- gaseous HfCp2(OMe)2, name: bis(cyclopentadienyl)dimethoxohafnium: B2GP-PLYP-D3(BJ)//ωB97X-D3(BJ) (remark: not checked against measurements) vertical IP 8.01 eV, adiabatic ionisation energy 7.55 eV
- gaseous Zr(OEt)2, name: diethoxozirconium: B2GP-PLYP-D3(BJ)//ωB97X-D3(BJ) (remark: not checked against measurements; a ground state's spin is unsure) vertical IP 5.76 eV, adiabatic ionisation energy 5.54 eV, adiabatic electron affinity 0.64 eV
- gaseous Nb(OH)2, name: dihydroxoniobium: ωB97M-V//ωB97X-D3(BJ) (remark: not checked against measurements) vertical IP 6.97 eV, adiabatic ionisation energy 6.91 eV, vertical first electron affinity 0.45 eV, adiabatic electron affinity 0.51 eV, vertical detachment energy (VDE) of the anion 0.48 eV
- gaseous Ru(C4H6), name: (butadiene)ruthenium: r2SCAN-D4//ωB97X-D3(BJ) (remark: not checked against measurements) vertical IP 6.36 eV, adiabatic ionisation energy 6.30 eV, vertical first electron affinity 0.43 eV, adiabatic electron affinity 0.47 eV, vertical detachment energy (VDE) of the anion 0.45 eV
- gaseous SiCl(OMe)3, name: chlorotrimethoxysilane: PBE0-D3(BJ)//ωB97X-D3(BJ) (remark: not checked against measurements) vertical IP 10.31 eV, adiabatic ionisation energy 9.68 eV
- gaseous CoFCl, name: chlorofluorocobalt: CCSD(T)//ωB97X-D3(BJ) (remark: not checked against measurements) vertical IP 11.07 eV, adiabatic ionisation energy 10.74 eV
- gaseous SiHClBrI, name: bromochloroiodosilane: r2SCAN-D4//ωB97X-D3(BJ) (remark: this method's mean absolute error is over its lab check's limit) vertical IP 9.71 eV
- gaseous Mo(CO)3(PMe3), name: tricarbonyl(trimethylphosphine)molybdenum: r2SCAN-D4//ωB97X-D3(BJ) (remark: not checked against measurements) vertical IP 7.45 eV, adiabatic ionisation energy 7.11 eV, vertical first electron affinity 0.98 eV, adiabatic electron affinity 1.15 eV, vertical detachment energy (VDE) of the anion 1.22 eV
- gaseous CrBr, name: chromium monobromide: r2SCAN-D4//ωB97X-D3(BJ) (remark: not checked against measurements; an electronic state is unsure) vertical IP 8.31 eV, adiabatic ionisation energy 8.26 eV
- gaseous Rh(Me-amd), name: (N,N'-dimethylacetamidinato)rhodium: B2GP-PLYP-D3(BJ)//ωB97X-D3(BJ) (remark: not checked against measurements; a ground state's spin is unsure; spin-contaminated) vertical IP 6.49 eV, adiabatic ionisation energy 6.23 eV, adiabatic electron affinity 0.37 eV
- gaseous Zr(NMe2)3, name: tris(dimethylamido)zirconium: PBE0-D3(BJ)//ωB97X-D3(BJ) (remark: not checked against measurements) vertical IP 5.24 eV, adiabatic ionisation energy 5.14 eV
- gaseous GeHF2, name: difluorogermyl radical: PBE0-D3(BJ)//ωB97X-D3(BJ) (remark: not checked against measurements) vertical IP 10.24 eV, adiabatic ionisation energy 9.02 eV, vertical first electron affinity 1.88 eV, adiabatic electron affinity 2.54 eV, vertical detachment energy (VDE) of the anion 3.00 eV
- gaseous BCl2I, name: dichloroiodoborane: B2GP-PLYP-D3(BJ)//ωB97X-D3(BJ) vertical IP 9.93 eV, adiabatic ionisation energy 9.70 eV
- gaseous B(SH)3, name: tris(sulfanyl)borane: r2SCAN-D4//ωB97X-D3(BJ) (remark: not checked against measurements) vertical IP 9.45 eV, adiabatic ionisation energy 9.37 eV
- gaseous WCl3Br, name: bromotrichlorotungsten: PBE0-D3(BJ)//ωB97X-D3(BJ) (remark: not checked against measurements) vertical IP 8.24 eV, adiabatic ionisation energy 8.01 eV, vertical first electron affinity 1.61 eV, adiabatic electron affinity 2.16 eV, vertical detachment energy (VDE) of the anion 2.80 eV
- gaseous ZnMeBr, name: bromo(methyl)zinc: CCSD(T)//ωB97X-D3(BJ) vertical IP 10.49 eV
- gaseous SnH3(NH2), name: amidotrihydridotin: B2GP-PLYP-D3(BJ)//ωB97X-D3(BJ) (remark: not checked against measurements) vertical IP 9.53 eV, adiabatic ionisation energy 8.72 eV
- gaseous AsO(OH), name: hydroxooxoarsenic: B2GP-PLYP-D3(BJ)//ωB97X-D3(BJ) (remark: not checked against measurements) vertical IP 10.99 eV, adiabatic ionisation energy 10.66 eV, vertical first electron affinity 0.54 eV, adiabatic electron affinity 0.86 eV, vertical detachment energy (VDE) of the anion 1.00 eV
- gaseous MoCl(OH), name: chloro(hydroxo)molybdenum: ωB97M-V//ωB97X-D3(BJ) (remark: not checked against measurements) vertical IP 8.28 eV, adiabatic ionisation energy 7.90 eV, vertical first electron affinity 1.02 eV, adiabatic electron affinity 1.44 eV, vertical detachment energy (VDE) of the anion 1.94 eV
- gaseous Pt(CO)2(NH3), name: amminedicarbonylplatinum: PBE0-D3(BJ)//ωB97X-D3(BJ) (remark: not checked against measurements) vertical IP 8.32 eV, adiabatic ionisation energy 7.43 eV, AEA to a weakly bound anionic complex of fragments 0.80 eV, VDE (fragmented anion, loosely held together) 1.35 eV
- gaseous n-C3F7I, name: heptafluoro-1-iodopropane: ωB97M-V//ωB97X-D3(BJ) vertical IP 10.33 eV, adiabatic ionisation energy 10.04 eV
- gaseous TaEt, name: ethyltantalum: r2SCAN-D4//ωB97X-D3(BJ) (remark: not checked against measurements) vertical IP 6.47 eV, IE_ad (rearranged cation structure) 6.27 eV, vertical first electron affinity 0.64 eV, adiabatic electron affinity 0.71 eV, vertical detachment energy (VDE) of the anion 0.65 eV
- gaseous Ge(OH)4, name: tetrahydroxygermane: B2GP-PLYP-D3(BJ)//ωB97X-D3(BJ) (remark: not checked against measurements) vertical IP 11.98 eV, adiabatic ionisation energy 11.01 eV, adiabatic electron affinity -0.08 eV, vertical detachment energy (VDE) of the anion 2.10 eV
- gaseous GeF2Cl2, name: dichlorodifluorogermane: CCSD(T)//ωB97X-D3(BJ) vertical IP 12.81 eV
- gaseous GeF(NH2)2, name: diamidofluorogermanium: ωB97M-V//ωB97X-D3(BJ) (remark: not checked against measurements) vertical IP 8.62 eV, adiabatic ionisation energy 7.09 eV, vertical first electron affinity 1.37 eV, adiabatic electron affinity 2.19 eV, vertical detachment energy (VDE) of the anion 3.01 eV
- gaseous MoCl4I, name: tetrachloroiodomolybdenum: CCSD(T)//ωB97X-D3(BJ) (remark: not checked against measurements; a large triples correction) vertical IP 8.85 eV
- gaseous AlH2F, name: fluorodihydridoaluminium: r2SCAN-D4//ωB97X-D3(BJ) (remark: this method's mean absolute error is over its lab check's limit) vertical IP 11.27 eV
- gaseous CoOBr2, name: dibromooxocobalt: PBE0-D3(BJ)//ωB97X-D3(BJ) (remark: not checked against measurements) vertical IP 10.63 eV, IE_ad (rearranged cation structure) 9.23 eV, vertical first electron affinity 3.82 eV
- gaseous VMe, name: methylvanadium: B2GP-PLYP-D3(BJ)//ωB97X-D3(BJ) (remark: not checked against measurements) vertical IP 6.71 eV, vertical first electron affinity 0.58 eV, adiabatic electron affinity 0.61 eV, vertical detachment energy (VDE) of the anion 0.62 eV
- gaseous SbH2F, name: fluorodihydridoantimony: ωB97M-V//ωB97X-D3(BJ) (remark: not checked against measurements) vertical IP 10.30 eV, IE_ad (rearranged cation structure) 9.32 eV, adiabatic electron affinity 0.37 eV, vertical detachment energy (VDE) of the anion 1.87 eV
- gaseous SbOBr3, name: tribromooxoantimony: ωB97M-V//ωB97X-D3(BJ) (remark: not checked against measurements) vertical IP 10.34 eV, adiabatic ionisation energy 9.71 eV, vertical first electron affinity 2.15 eV, adiabatic electron affinity 3.20 eV, vertical detachment energy (VDE) of the anion 4.08 eV
- gaseous Si(OH)2(OMe), name: dihydroxo(methoxo)silicon: B2GP-PLYP-D3(BJ)//ωB97X-D3(BJ) (remark: not checked against measurements) vertical IP 7.95 eV, adiabatic ionisation energy 6.42 eV, vertical first electron affinity 0.53 eV, adiabatic electron affinity 1.27 eV, vertical detachment energy (VDE) of the anion 2.13 eV